DFT results

1. Y3Mg3C (space group Fd-3m): r2SCAN meta-GGA shear modulus 34.7 GPa, Young's modulus 87.6 GPa, Poisson ratio 0.26, density 3.58 g/cm³, hydrostatic bulk modulus 61.3 GPa, universal anisotropy index 0.07
2. Ga2Pt3Pd2 (space group C2/m): r2SCAN meta-GGA electrons per atom (filled shells, Ga 4p) 2.1, band centre from the Fermi level (filled shells, Ga 4p) -4.38 eV
3. In3Rh2La3 (space group C2/m): r2SCAN meta-GGA elastic constant (C44) 33.3 GPa, elastic constant (C55) 17.4 GPa, elastic constant (C66) 42.2 GPa, elastic constant (C15) 3.3 GPa, elastic constant (C25) -2.6 GPa, elastic constant (C35) -6.1 GPa
4. LuLaCs2S4 (space group P-3m1): r²SCAN+rVV10 distance to the next valence band 0.00 eV
5. C14H20O2 (space group P-1): r²SCAN+rVV10 electron mass (at 12° from a) 2.3 m_e, electron mass (at 18° from the normal to the ab plane) 12 m_e, electron mass (at 19° from b) 25 m_e
6. PtPd2Ca2 (space group Immm): r2SCAN meta-GGA wavelength (dip in reflectance) 580 nm, reflectance (dip in reflectance) 42 %
7. AuPtPd2Sc4 (space group R-3m): r2SCAN meta-GGA volume 18.2 Å³ per atom
8. CrSeS (space group P63mc): r²SCAN+rVV10 field gradient Vzz (Cr) -4.42 ×10²¹ V/m², field gradient's asymmetry (Cr) 0.77, quadrupole coupling size (Cr) 16.0 MHz, highest NQR line (Cr) 8.76 MHz, field gradient Vzz (Se) -13.8 ×10²¹ V/m², field gradient's asymmetry (Se) 0.14
9. Ag2CaGe (space group Cm): r2SCAN meta-GGA states at the Fermi level per eV per atom of its element (Ca 3d) 0.35, states at the Fermi level per eV per atom of its element (Ag 4d) 0.041, states at the Fermi level per eV per atom of its element (Ge 4s) 0.034, states at the Fermi level per eV per atom of its element (Ge 4p) 0.43
10. Sn2PtTi8 (space group C2/m): r2SCAN meta-GGA states at Fermi level with spin-orbit coupling 0.85 per eV per atom
11. InZn2Zr3 (space group P4/mmm): r2SCAN meta-GGA field gradient Vzz (Zn) -2.35 ×10²¹ V/m², field gradient's asymmetry (Zn) 0.00, quadrupole coupling size (Zn) 6.93 MHz, highest NQR line (Zn) 2.08 MHz, field gradient Vzz (In) -11.0 ×10²¹ V/m², field gradient's asymmetry (In) 0.00
12. NaCrSnF6 (space group P-31c): r²SCAN+U shifted to the HSE06 gap refractive index at 589 nm (across c) 1.67, refractive index at 589 nm (along c) 1.68